DFT results

compound  space group  system  functional  remark  result
intermetallic Pt₄Au₅ (110)  I4/mmm, tetragonal  6.0 Å thick layer  EAM (force field)  -  surface formation energy 1.26 J/m^2
ScZr3S  Pm-3m  -  DFT (PBEsol)  -  average volume per atom 22.5 Å3/atom
BeSiSb₂ (110)  I4̄2d, tetragonal  12.3 Å thick layer  hybrid DFT (HSE06)  -  computed lowest direct bandgap 1.278 eV
intermetallic Pd₃In₇  Im3̄m, cubic  Ni_Pd, 1 out of 12  r2SCAN+rVV10  -  substitutional energy 0.96 eV
Ga₈PAs₇  R3, rhombohedral  Al_Ga (site 2 of 4), 1 out of 16  hybrid DFT (HSE06)  -  substitutional energy -0.33 eV
intermetallic Ta₃Mo₅  Im3̄m, cubic  -  SOGGA  -  average volume per atom 16.0 Å3/atom
intermetallic CaPt₃Al₂  P6/mmm, hexagonal  -  hybrid DFT (HSE06)  -  single-crystal elastic constant C44 70.72 GPa; Poisson's ratio (Voigt–Reuss–Hill average) 0.269; longitudinal sound velocity vl (polycrystalline) 4.833 km/s; transverse wave speed cT in a polycrystalline solid 2.718 km/s; θD^el 345.9 K
zirconium titanium nitride Zr₄Ti₃N₇  P1̄, triclinic  Bi_Ti (site 2 of 2), 1 out of 6  hybrid DFT (HSE06)  -  substitutional energy 8.28 eV
intermetallic Ba₂SrAg (100)  Pnma, orthorhombic  8.5 Å thick layer  PET-OMat-S (machine-learned potential)  -  surface formation energy 0.32 J/m^2
Ti₂MnFeRh₂Al₂  P4̄m2, tetragonal  V_Rh[0] (site 1 of 2), 32-atom simulation cell, with respect to the elemental phases  DFT (PBEsol)  -  defect formation energy 3.81 eV
Ag₂Cr₂SiS₆ (010)  C2/m, monoclinic  5.1 Å thick layer  r2SCAN+rVV10  not the ground state  largest atomic spin magnetic moment 3.059 Bohr magnetons
molybdenum vanadium selenide Mo₂VSe₆  Cm, monoclinic  -  r2SCAN+rVV10  -  cell length a 13.01 angstrom; length of lattice vector b 3.312 angstrom; cell length c 10.00 angstrom
lead(IV) sulfide (PbS₂)  Pa3̄, cubic  (110) slab, 9.7 Å thick layer  hybrid DFT (HSE06)  -  computed bandgap 1.97 eV
scandium oxide Sc₆O₅  C2/m, monoclinic  -  DFT (r2SCAN)  -  closest atom–atom distance 2.199 angstrom
vanadium silver oxide V₂AgO₆  P1̄, triclinic  (100) slab, 10.4 Å thick layer  TASK  -  largest atomic spin magnetic moment 0.459 Bohr magnetons
Ti₂V₂C₃N  R3̄m, rhombohedral  Sn_V, 1 out of 8  hybrid DFT (HSE06)  -  density of electronic states g(E) within roughly 0.4 eV on either side of the Fermi level 0.309 states/eV per atom
Na3LiAu4Br8  R-3m  -  DFT (PBEsol)  -  computed bandgap 2.65 eV
MnSi2  I4/mmm  (001) surface, 3.7 Å film  SevenNet-0 (machine-learned potential)  -  surface formation energy 1.35 J/m^2
CaAg4Sb  F-43m  -  DFT (r2SCAN)  -  average volume per atom 21.0 Å3/atom
La2IrAu3Al4  P-4m2  neutral Ir-on-La antisite, 30-atom cell  TM  -  density of electronic states g(E) within roughly 0.4 eV on either side of the Fermi level 0.557 states/eV per atom
silver lead oxide Ag₅Pb₂O₆  P3̄1m, trigonal  Cl_O, 1 out of 12  MACE-MPA-0 (machine-learned potential)  -  substitutional energy 0.55 eV
Ga₆NP₅  P3m1, trigonal  V_Ga[0] (site 3 of 6), 48-atom simulation cell, with respect to the elemental phases  r2SCAN+rVV10  doubtful  defect formation energy 4.35 eV
Hg2Ge2P3As  C2  S substituting for P (site 2 of 2), 1 in 12  DFT (r2SCAN)  doubtful  substitutional energy 0.07 eV
yttrium manganese chromium silicide YMnCrSi₂  I4̄m2, tetragonal  -  DFT (r2SCAN)  -  density of electronic states g(E) within roughly 0.4 eV on either side of the Fermi level 0.493 states/eV per atom; spin polarization near EF 10.95 %; largest atomic spin magnetic moment 3.158 Bohr magnetons